HSE06+D3(BJ) predicts that a near-interface hydrogen interstitial in a-Al2O3/ML-WSe2 (3.3 Å inside a-Al2O3 from interface 2, coordinated by 1 O (q = +1) or 2 Al (q = -1)) (remark: one site in one model; includes a wider rearrangement of the stack; this method missed its lab check) has a (+1/-1) charge transition level above the VBM of monolayer WSe2 of 1.28 eV, a (+1/-1) charge transition level relative to the monolayer WSe2 CBM, measured downward of 0.47 eV, a (+1/-1) charge transition level above the VBM of amorphous Al2O3 of 3.55 eV and an Ec − E(+1/-1), amorphous Al2O3 of 1.89 eV.